At the DFT (PBE) level, NiAs-type TiSe (P63/mmc) shows an a-axis lattice constant of 3.418 angstrom, a unit-cell edge length c of 6.820 angstrom, a density of 6.104 g/cm^3 and an avg. NN distance rNN of 2.608 angstrom. In the lab, it shows a = 3.572, c = 6.205 Å (NiAs type).
At the PBE+U level, Cr2S3O10 (P21/m) shows an a-axis lattice constant of 4.924 angstrom, a b of 8.552 angstrom, a unit-cell edge length c of 10.50 angstrom and an angle β between the conventional lattice vectors a and c of 97.20 deg.
At the HSE06@PBE level, GaB3N3P (Pmm2) (under 2 GPa pressure) shows a calculated Eg (direct) of 2.609 eV.
At the SCAN level, Y4As2Te3 (P-43m) (remark: doubtful: it includes the strain energy of another functional's geometry) shows a formation energy from the elements of -0.99 eV/atom.
At the DFT (r2SCAN) level, HfWN (Cmmm) (remark: doubtful: it includes the strain energy of another functional's geometry) shows a formation energy from the elements of -0.73 eV/atom.
According to PET-MAD-S 1.6 (machine-learned potential), NaBiSe2 (R-3m) (in the unit cell of AgBiSe2) (remark: without LO-TO splitting) has a highest optical phonon frequency at Γ of 182 cm^-1.
At the PBE+D3(BJ) level, ordered W0.25Mo0.75S2 (Imm2) (biaxial ε∥ = +0.8%, (010) plane) shows a V/N of 17.5 A^3/atom.
According to RPBE, AgTl (P4/mmm) has an average DOS within approximately ±0.2 eV of the Fermi level of 0.361 states/eV per atom.